Computed values

2H-WSe2 (P63/mmc) with Sb on 6.25% of the Se sites (2.0×10²¹ cm⁻³), bulk layered crystal, periodic array of neutral dopants, at the undoped r2SCAN+rVV10 lattice, no spin-orbit coupling by LAK on r2SCAN+rVV10 geometries (remark: not checked against measurements) -> spin magnetic moment per dopant atom 0.80 μB, on-site magnetic moment of antimony 0.11 μB, magnetic moment on the neighbours of Sb 0.25 μB
β-gallium sesquioxide (C2/m), oxygen-site vacancy adjacent to lithium at the gallium position, charge 0, on the O site with 3 Ga at 1.84 to 1.94 Å and the Ga site with 4 O at 1.84 to 1.87 Å, atom: Li with 3 O at 1.79 to 1.82 Å, part of the defect by PBEsol ΔSCF on r2SCAN geometries (remark: such values missed their lab check, which had only other elements) -> Li 1s core-level shift with respect to Li_Ga in the -2 charge state 0.44 eV
bare InP(110), C atom (bonded to O and 2 C) of intact adsorbed hexafluoroacetylacetone (enol), coverage 0.68 per nm² by r2SCAN on r2SCAN+rVV10 geometries -> ground-state q_Bader(C) 0.63 e, Bader charge of C with the core hole (hole charge included) -0.49 e, extra electrons in the adsorbate's Bader volumes with the core hole relative to the ground state (overestimate of charge transfer) 0.37
Si_i near the SiO2/Si3N4 interface, 6.6 Å from interface 2 on the amorphous Si3N4 side, 4 N neighbours at q = +4, 1 H, 2 N and 1 Si neighbours at q = -2 by TASK (remark: one site in one model; a metastable level in HSE06; the glass itself may hold the carrier; includes a wider rearrangement of the stack; its rebonding leaves an atom further out short of a bond; the defect moves or rebonds away from this site; not converged with the cell's size; the same calculation in HSE06 missed its lab check) -> thermodynamic transition level ε(+4/+3) relative to the valence band maximum of amorphous Si3N4 0.80 eV
Si(100)-(2×1), with one OH and one H on each dimer, and every OH on the same side of the row, surface Si atom (bonded to O and 2 Si, and to C of the adsorbate; 1.4 Å below the adsorbate-free surface's top heavy atom) beside reacted NiCp2 (inserted into a surface Si-Si bond), coverage 0.85 per nm² by r2SCAN+rVV10 (remark: the surface is metastable, as it has a lower form; other products may be lower) -> interatomic distance between bonded Si and O atoms 1.67 angstrom, bond length d(Si-Si) 2.36 angstrom, Si–C bond length to the adsorbate 1.91 angstrom
a-InGaZnO (In:Ga:Zn = 3:1:1), Ga atom (bonded to 4 O and 1 H; to 4 O without the defect; 1.79 Å from the defect) at interstitial H (charge -1; as H on metal; nearest metals Zn at 1.6 Å, Ga at 1.8 Å, In at 3.1 Å, In at 3.3 Å and In at 3.3 Å) by DFT-r2SCAN (remark: not checked against measurements; a learned potential made the glass; usually not the lowest form at this charge; without the cell's charged background, about 0.2 eV higher per unit of positive charge; with the core hole its sign may differ) -> Ga 1s binding energy shift without final-state effects, relative to the Ga average in the defect-free film 0.05 eV, Ga 1s binding energy shift in the initial-state approximation, relative to the same atom without the defect 0.08 eV
monoclinic zirconium(IV) oxide (P2_1/c), titanium at the zirconium position adjacent to calcium at the zirconium position, charge -1, spin 1/2, about C1 symmetry, nucleus: Zr with 7 O at 1.99 to 2.35 Å, 2.19 Å from the atom with the most spin by DFT-HSE06 (remark: this charge is never the stable one; the isotropic part is numerically unsure by about 3 MHz; the isotropic part lacks core polarization) -> ⁹¹Zr hyperfine interaction tensor eigenvalue closest to zero 11.9 MHz, A(⁹¹Zr) principal value (middle in magnitude) 13.6 MHz, largest-magnitude principal value of the ⁹¹Zr hyperfine tensor 14.0 MHz
β-trisilicon tetranitride (P6_3/m), technetium at the silicon position, charge +2, spin 1/2, about Cs symmetry, nucleus: Si with 4 N at 1.71 to 1.78 Å, 3.02 Å from the atom with the most spin, mean of 2 alike by DFT-HSE06 -> ∫(ρ↑ − ρ↓) dV over the atom's Voronoi cell 0.008 electrons, s contribution to the site's PAW-sphere spin magnetisation 0.002 electrons, p-orbital spin population in the atom's PAW sphere 0.005 electrons, d-orbital spin population in the atom's PAW sphere 0.001 electrons
adsorbate-free Cu (111) facet, Si atom (in SiH; bonded to H, and to 4 Cu of the surface) of the adsorbed product of the step SiH2* → SiH* + H* (earlier: SiH4 dissociates at its bond to H, then the fragment gives H to the face), areal coverage of 1.14 per square nanometer by r2SCAN ΔSCF on r2SCAN+rVV10 geometries (remark: not checked against measurements; the product may have lower forms) -> E_B(Si 2p3/2) + Φ(adsorbate-free surface) − E_B(Si 2p3/2 of Si bonded to 4 H in gas-phase SiH4) -3.40 eV, initial-state Si 2p3/2 binding energy shift (vs. Si bound to 4 H in gaseous SiH4, work function of the adsorbate-free surface added) 1.06 eV, final-state (FS) term of the Si 2p3/2 CLS (ref. Si bound to 4 H in SiH4 gas, adsorbate-free surface WF added) -4.46 eV
alpha-cristobalite SiO2 (101) surface carrying 4.9 × 10¹⁴ single silanols/cm², band of the symmetric N-C stretch of CH3 bonded to N (3 modes per cell) at the reacting site after the step O-H* + HfCp(NMe2)3 → O-Hf(NMe2)3* + CpH, 1.6 nm² per periodic cell by rev-vdW-DF2 (remark: the product may have lower forms) -> bond length averaged over the stretching bonds 1.462 angstrom
amorphous oxide of Ga and Zn in the atomic ratio 2:1, nearest metal to an H on metal at an O vacancy holding two H (charge 0) by LAK ΔSCF on r2SCAN geometries (remark: not checked against measurements; a learned potential made the glass) -> average Ga 2p binding energy shift for 15 sites occupied by Ga, with respect to the Ga average in the defect-free film -0.08 eV, Ga 2p XPS binding-energy shift from the element's average in the defect-free film (lowest of 15 sites occupied by Ga) -0.72 eV, Ga 2p chemical shift with respect to the average Ga 2p binding energy in the defect-free film, highest of 15 sites where that atom is gallium 0.42 eV, 1σ width of the Ga 2p core-level shift (CLS) distribution for the 15 sites where that species is Ga 0.34 eV
MFM capacitor at V = 0 (film: Pca21 HfO2 (111), both electrodes: Ru (0001)), 6 cation planes thick, hcp Ru strained to fit the film, abrupt single-domain model, polarization counted from cubic fluorite, with 1/2 F added for each outermost cation at its top interface, polarized toward the top interface by RPBE on r2SCAN+rVV10 geometries (remark: the same calculation in HSE06 missed its lab check) -> Schottky barrier for electrons Φ_Bn (P away from the contact) 2.03 eV, n-type Schottky barrier with polarisation pointing towards the interface 2.11 eV, hole Schottky barrier height with polarization pointing away from the interface 2.58 eV, hole Schottky barrier height with polarization pointing toward the interface 2.50 eV
amorphous Na2Si2O5, one triplet O2 molecule, at one cell's bottleneck, in a ring of 4 Na, 2 Si and 6 O atoms, centred 1.42 Å from the nearest atom of the undisturbed glass, closest contact O to O 2.56 Å, at the transition state by r2SCAN+rVV10 (remark: a learned potential made the glass; bonds of the glass change; the search can miss sites where the gas takes an electron or reacts) -> harmonic wavenumber ν̃ of the highest-frequency guest mode in a rigid glass matrix 1620 cm^-1, 2nd highest harmonic vibrational wavenumber of the guest in the rigid glass 210 cm^-1, guest harm. vib. freq. (3rd highest, glass fixed) 170 cm^-1, 4th highest harmonic normal-mode frequency of the gas species with the glass network fixed 140 cm^-1, 5th highest harmonic normal-mode frequency of the gas species with the glass network fixed 120 cm^-1
V_O + 2 H near the m-HfO2(001)/a-SiO2 interface, at a depth of 0.2 Å in monoclinic HfO2 from interface 1 by DFT-r2SCAN (remark: one site in one model; includes a wider rearrangement of the stack; not checked against measurements) -> E_b relative to 2 free H atoms (positive if bound), at fixed charge q = +1 5.32 eV
reactant complex (RC) of the protolysis Ti(OH)Br3(g) + H2O(g) → Ti(OH)2Br2(g) + HBr(g), spin singlet by PW6B95-D3(BJ)//ωB97X-D3(BJ) (remark: not checked against measurements) -> 298 K enthalpy referenced to the isolated reactants -33.6 kJ/mol
O-doped InN (P63mc, 6.25% of N sites substituted, 2.0×10²¹ cm⁻³), without spin-orbit coupling, periodic arrangement of neutral dopant atoms, undoped bulk r2SCAN cell dimensions by LAK on r2SCAN geometries (remark: the same calculation in HSE06 missed its lab check) -> absorption-edge blueshift of the pristine host in the rigid-band approximation (RBA) at equivalent electron doping 2.276 eV, m*_opt (undoped host, rigid bands, same electron concentration) 0.556 m_e, unscreened plasma energy E_p for an equal density of conduction electrons in the frozen band structure of the undoped crystal 2.23 eV